First-principles data

| Formula | Symmetry | Case | experiment | Functional | Remark | E_form [eV atom⁻¹] |
|---|---|---|---|---|---|---|
| Hf4VS6Se4 | No. 156 | - | - | r²SCAN+D3(BJ)-ATM | - | -1.57 |
| HfSnS3Te | No. 156 | - | - | DFT-LDA | - | -0.94 |
| Ni4TiGe3 | Im-3m | - | - | r2SCAN meta-GGA | - | -0.20 |
| Cu2AgZn | Pm | - | - | DFT-LDA | doubtful: it includes the strain energy of another functional's geometry | 0.00 |
| SnSiP2 | No. 122 | - | - | r²SCAN+SOC | - | 0.06 |
| VMoP2 | No. 26 | superlattice with 2/2 periodicity | - | DFT (PBEsol) | - | -0.86 |
| PdAgO2 | R-3m | - | - | HSE06 hybrid DFT | - | -0.10 |
| Ta9SnPb2 | No. 12 | - | - | HSE06 hybrid DFT | - | 0.11 |
| NaLi5H4At2 | No. 21 | - | - | PET-MAD-S 1.6 (machine-learned potential) | - | -0.62 |
| RuCoAl | No. 63 | - | - | HSE06 hybrid DFT | - | -0.45 |
| V4Ge3Sn | R3m | - | - | r2SCAN meta-GGA | - | 0.09 |
| Zn4STe3 | No. 160 | - | - | r2SCAN meta-GGA | - | -0.62 |
| In2Te | No. 164 | - | In2Te (phase not stated): formation enthalpy -19.1 kcal/mol (298 K) | r2SCAN meta-GGA | - | -0.28 |
| KTlH2I4 | No. 97 | - | - | DFT (PBEsol) | - | -0.69 |
| Sr2PdPtH8 | No. 12 | - | - | DFT (PBEsol) | - | -0.50 |
| KNa3Se2 | P-4m2 | - | - | HSE06 hybrid DFT | doubtful: it includes the strain energy of another functional's geometry | -1.15 |
| HfZrV2Si2 | No. 107 | - | - | vdW-DF-cx | doubtful: it includes the strain energy of another functional's geometry | -0.76 |
| Pd2PtIn3 | No. 164 | - | - | HSE06 hybrid DFT | - | -0.69 |
| BaSr2CaS4 | No. 10 | - | - | r2SCAN meta-GGA | - | -2.43 |
| TiSi3C4 | P-4m2 | - | - | DFT-LDA | doubtful: it includes the strain energy of another functional's geometry | -0.14 |
| Bi2AsN | No. 123 | - | - | r2SCAN meta-GGA | - | 0.74 |
| Ti2NiSi | P4/mmm | - | - | r2SCAN meta-GGA | - | -0.53 |
| Pb6S3Se2Te | No. 12 | - | - | DFT-LDA | doubtful: it includes the strain energy of another functional's geometry | -0.51 |
| ScNbMoGa | No. 99 | - | - | r2SCAN meta-GGA | - | -0.30 |
| KAgTiF6 | P312 | - | - | rSCAN | doubtful: it includes the strain energy of another functional's geometry | -3.04 |
| LaPdSi | No. 109 | - | - | r²SCAN+SOC | - | -1.00 |
| BiInTe2 | No. 166 | - | - | r2SCAN meta-GGA | - | -0.29 |
| ZnIn2PbCl6 | No. 146 | - | - | DFT (PBEsol) | - | -0.98 |
| NiCuZnAl | No. 99 | - | - | MS-PBEl | - | -0.34 |
| pyrophyllite dehydroxylate (Al2Si4O11) | - | - | - | SevenNet-l3i5+D3(BJ) (machine-learned potential) | - | -2.86 |
| Ba6ZrSe2S6 | No. 225 | - | - | r2SCAN meta-GGA | - | -2.28 |
| MgRh2B2 | No. 139 | - | - | HSE06 hybrid DFT | doubtful: it includes the strain energy of another functional's geometry | -0.59 |